HgZnS2 [P-4m2], Cd substituting for Hg, 1 in 8 by PET-OMat-S (machine-learned potential) => substitution energy E_sub -1.05 eV
Hf3ZrO [P1], carbon substituting for oxygen (next to 5 Hf and 1 Zr), 1 of 6 replaced by DFT-PBEsol => substitution energy E_sub 3.70 eV
Y5Si3 [P63/mcm], tantalum substituting for yttrium (15-fold site), 1 of 20 replaced by r2SCAN+SOC (remark: doubtful: it includes the strain energy of another functional's geometry) => substitution energy E_sub 2.12 eV
AgVO3 [P1], Hg substituting for Ag (site 2 of 4), 1 in 8 by hybrid DFT (HSE06) (remark: doubtful: it includes the strain energy of another functional's geometry) => substitution energy E_sub 0.95 eV
hafnium trisulphide (HfS3) [P21/m], zinc substituting for sulfur (site 2 of 3), 1 of 24 replaced by r2SCAN+D3(BJ) => substitution energy E_sub 1.04 eV
elemental chromium (Cr) [Pm-3n], zirconium on a lattice site (12-fold site), 1 of 32 replaced by N12 (remark: doubtful: it includes the strain energy of another functional's geometry) => substitution energy E_sub 2.07 eV
strontium oxyorthosilicate (Sr3SiO5) [P4/ncc], magnesium substituting for strontium (6-fold site), 1 of 12 replaced by hybrid DFT (HSE06) => substitution energy E_sub 1.27 eV
Hf5Te4 [I4/m], tungsten substituting for hafnium (13-fold site), 1 of 15 replaced by optB88-vdW (remark: doubtful: it includes the strain energy of another functional's geometry) => substitution energy E_sub 1.86 eV
Ti2Ag [I4/mmm], yttrium substituting for silver, 1 of 9 replaced by MACE-MPA-0 (machine-learned potential) => substitution energy E_sub 1.12 eV
CuAl2-type iron digermanide, cobalt substituting for germanium, 1 of 16 replaced by SevenNet-0 (machine-learned potential) => substitution energy E_sub -0.06 eV
Mg8LaZn4 [C2/m], Li substituting for Mg (12-fold site), 1 in 16 by DFT-PBEsol => substitution energy E_sub -0.08 eV
Rh2CoAl4 [P4/mmm], iridium substituting for rhodium (site 1 of 2), 1 of 8 replaced by DFT (r2SCAN) => substitution energy E_sub -0.08 eV
Al2BP2As [P3m1], selenium substituting for phosphorus (next to 1 B), 1 of 18 replaced by DFT-PBEsol => substitution energy E_sub 0.67 eV
FeHfF6 [Fm-3m], In substituting for Hf, 1 in 4 by MS-PBEl (remark: doubtful: it includes the strain energy of another functional's geometry) => substitution energy E_sub 4.40 eV
Pt3Ag5 [R-3m], cadmium substituting for silver (site 1 of 3), 1 of 20 replaced by DFT (r2SCAN) => substitution energy E_sub -0.55 eV
Cs2VF6 [Fm-3m], antimony substituting for vanadium, 1 of 4 replaced by DFT (r2SCAN) (remark: doubtful: the run may have ended in a false, metastable or unconverged electronic or spin state) => substitution energy E_sub 3.19 eV
Lu2ScAlO6 [R3], lead substituting for scandium, 1 of 4 replaced by hybrid DFT (HSE06) => substitution energy E_sub 8.43 eV
LiNbO2 [P63/mmc], Ca substituting for Li, 1 in 8 by MS2 (remark: doubtful: it includes the strain energy of another functional's geometry) => substitution energy E_sub 1.75 eV
La2PbTiO6 [R3], bismuth substituting for lead, 1 of 4 replaced by DFT-PBEsol => substitution energy E_sub 0.99 eV
BaBi2O6 [Fddd], molybdenum substituting for bismuth, 1 of 8 replaced by DFT-PBEsol => substitution energy E_sub -4.37 eV
Ga8P5As3 [P1], antimony substituting for arsenic (site 3 of 3), 1 of 6 replaced by BEEF-vdW (remark: doubtful: it includes the strain energy of another functional's geometry) => substitution energy E_sub 0.70 eV
C15 TiCo2, hafnium substituting for cobalt, 1 of 16 replaced by N12 => substitution energy E_sub 0.94 eV
Rb2CdFCl3 [Immm], sodium substituting for rubidium, 1 of 10 replaced by DFT-PBEsol => substitution energy E_sub 0.72 eV
Y2CoAg [P4/mmm], nickel substituting for cobalt, 1 of 8 replaced by DFT-PBEsol => substitution energy E_sub -0.41 eV
CrIr3 [Pm-3m], germanium substituting for chromium, 1 of 8 replaced by PET-OMat-S (machine-learned potential) => substitution energy E_sub 0.83 eV
Ca2Br3Cl [Pm], bismuth substituting for calcium (next to 5 Br and 1 Cl), 1 of 8 replaced by r2SCAN+rVV10 (remark: doubtful: it includes the strain energy of another functional's geometry) => substitution energy E_sub 6.10 eV
Al3B2P5 [R3m], Cd substituting for Al (site 2 of 3), 1 in 9 by DFT (r2SCAN) => substitution energy E_sub 2.28 eV
Na2MnTiS4 [P2/m], copper substituting for manganese, 1 of 4 replaced by SevenNet-0 (machine-learned potential) => substitution energy E_sub 1.05 eV
Ca2CoC2N2 [C2/c], copper substituting for cobalt, 1 of 4 replaced by DFT (LDA) (remark: doubtful: it includes the strain energy of another functional's geometry) => substitution energy E_sub 1.82 eV
Zr2S [P63/mmc], Hf substituting for Zr, 1 in 16 by r2SCAN+SOC => substitution energy E_sub 0.11 eV
tantalum heminitride (Ta2N) [P-31m], bromine substituting for nitrogen (site 1 of 2), 1 of 9 replaced by hybrid DFT (HSE06) => substitution energy E_sub 9.42 eV
TiCu3Zn4 [P4/mmm], iron substituting for copper (site 3 of 3), 1 of 12 replaced by PET-OMat-S (machine-learned potential) => substitution energy E_sub 0.96 eV